{"compound": "superlattice of alternating (111) layers of perovskite CaTiO₃ and CaZrO₃", "system": "2 and 2 cation planes in turn, stress-free, space group Pc", "method": "r²SCAN+rVV10", "remark": "not checked against measurements", "mean bond length of Ca [Å]": 2.448, "shortest bond of Ca [Å]": 2.293, "effective coordination number of Ca": 6.9, "largest displacement of Ca from its ideal site [Å]": 0.37, "mean bond length of Ti [Å]": 1.972, "shortest bond of Ti [Å]": 1.935}